Formula & Symmetry & System & Method & Remark & Result & measured \\
\hline
portlandite CaH$_{2}$O$_{2}$ & - & +1.5% equibiaxial strain in (0001) & PBEsol+D3(BJ) & - & effective mass of electrons 0.47 m_0 & - \\
BaBiO$_{2}$Cl & Cmcm & - & r2SCAN+D4 & without LO-TO splitting & maximum zone-center phonon frequency (no LO-TO splitting) 566 1/cm & - \\
CaAl2Si2-type BaCd$_{2}$As$_{2}$ & - & - & DFT-PBEsol & - & elastic modulus C$_{33}$ 85.68 GPa; elastic modulus C$_{44}$ 24.51 GPa; Poisson's ratio (Voigt–Reuss–Hill average) 0.264; polycrystalline P-wave velocity 3.754 km s⁻¹; S-wave velocity of the polycrystalline material 2.125 km s⁻¹; θ$_{D}$^el 235.7 K & - \\
In$_{5}$ScN$_{6}$ & P31m & cell parameters taken from In$_{5}$AlN$_{6}$ & GFN1-xTB (tight binding) & - & bulk modulus B 51 GPa & - \\
CdPbO$_{2}$ & - & freestanding sheet & MS2 & doubtful & ionization potential 4.0 eV & - \\
rocksalt NaF & Fm$\bar{3}$m & uniaxial ε_[110] = +2%, ε$_{⊥}$ = 0 & GW (G0W0 from PBE) & - & computed minimum vertical band gap 10.21 eV & unstrained NaF (Fm-3m): band gap = 11.5 eV (approximate) \\
HfSi$_{5}$N$_{8}$ & Pm & - & HSE06@PBE & - & computed band gap 4.4 eV & - \\
MoReSe$_{4}$ & P$\bar{6}$m2 & cell parameters taken from MoReS$_{4}$ & PW91 & - & computed band gap 0.0 eV & - \\